DFT results

[r2SCAN+rVV10] glassy SiO2, one He atom, diffusion bottleneck of a single cell, in an Si9O9 ring, centered 2.24 Å from the closest atom of the guest-free glass, closest contact d(He–O) = 2.34 Å (remark: not checked against measurements; a learned potential made the glass): permeation activation energy EP (maximum along the most favorable pathway through the glass, measured from the free gas) = 0.19 eV, ETS − E_min for diffusion (TS: highest point of the easiest path through the glass, min: lowest-energy site) = 0.23 eV, ZPE correction to the activation energy of permeation = 0.04 eV